Calculated properties

With PBEsol, we obtain for WAl3 [#139] a near-Fermi-level density of states (DOS, window half-width ≈ 0.2 eV) of 0.667 states/eV per atom and a mean Fermi velocity ⟨v_F⟩ of 3.897 10⁵ m/s. Calculations on ordered Hf0.5Zr0.5N [#123] (-0.5% uniaxial strain along [110]) with PBE yield a near-Fermi-level density of states (DOS, window half-width ≈ 0.2 eV) of 0.319 states/eV per atom, a mean Fermi velocity ⟨v_F⟩ of 9.815 10⁵ m/s, an E_strain of 0.546 meV atom⁻¹ and an axial stress under uniaxial loading (tensile positive) of -2.622 GPa. With LDA, we obtain for Fe5Co4Pd [#123] (-0.5% biaxial strain in the (001) plane) a near-Fermi-level density of states (DOS, window half-width ≈ 0.2 eV) of 0.813 states/eV per atom, a spin polarisation in the vicinity of the Fermi level of -64.13 % and a maximum local spin moment of 2.777 Bohr magnetons. Calculations on bcc Ru with PBE yield a near-Fermi-level density of states (DOS, window half-width ≈ 0.2 eV) of 1.876 states/eV per atom and a mean Fermi velocity ⟨v_F⟩ of 3.810 10⁵ m/s. With PW91, we obtain for ZrNiCu [#189] a near-Fermi-level density of states (DOS, window half-width ≈ 0.2 eV) of 0.747 states/eV per atom. With LDA (VWN), we obtain for MoCo2Si6 [P-3m1] (at 5 GPa) a near-Fermi-level density of states (DOS, window half-width ≈ 0.2 eV) of 0.364 states/eV per atom. Calculations on HfMnGe [#189] (+1.5% uniaxial strain along [0001], other dimensions held) with WC (remark: doubtful: the result may owe much to the strain of another method's geometry) yield a near-Fermi-level density of states (DOS, window half-width ≈ 0.2 eV) of 0.940 states/eV per atom, a spin polarisation in the vicinity of the Fermi level of -31.39 % and a maximum local spin moment of 1.997 Bohr magnetons. With optB88-vdW, we obtain for Y2Mg3Ag5 [Amm2] (on the lattice of Y2Mg3Cd5) a near-Fermi-level density of states (DOS, window half-width ≈ 0.2 eV) of 0.754 states/eV per atom. With rev-vdW-DF2, we obtain for BiNbC2 [#186] a near-Fermi-level density of states (DOS, window half-width ≈ 0.2 eV) of 0.182 states/eV per atom. Calculations on ZrRuSi [P-62m] (+2.25% shear strain between [1-100] and [11-20]) with WC yield a near-Fermi-level density of states (DOS, window half-width ≈ 0.2 eV) of 0.444 states/eV per atom. With optB88-vdW, we obtain for NaZn2In2 [#139] a near-Fermi-level density of states (DOS, window half-width ≈ 0.2 eV) of 0.329 states/eV per atom. With LAK, we obtain for Li2Cl3 [#167] a near-Fermi-level density of states (DOS, window half-width ≈ 0.2 eV) of 0.987 states/eV per atom. With PBE, we obtain for Sc2InPAs2 [P-6m2] (on the lattice of Sc2GaPAs2) a near-Fermi-level density of states (DOS, window half-width ≈ 0.2 eV) of 0.298 states/eV per atom. Calculations on MoNiSi4 [R-3m] (at 2 GPa) with rVV10 (remark: doubtful) yield a near-Fermi-level density of states (DOS, window half-width ≈ 0.2 eV) of 0.256 states/eV per atom. Calculations on a 2D form of ReSeTe with r²SCAN yield a near-Fermi-level density of states (DOS, window half-width ≈ 0.2 eV) of 0.332 states/eV per atom. With PBE, we obtain for Mo2Ru3 [#166] (-1% biaxial strain in the (10-10) plane) a near-Fermi-level density of states (DOS, window half-width ≈ 0.2 eV) of 1.238 states/eV per atom, an E_strain of 4.742 meV atom⁻¹ and an average of the two in-plane principal stresses (tension taken as positive) of -4.992 GPa.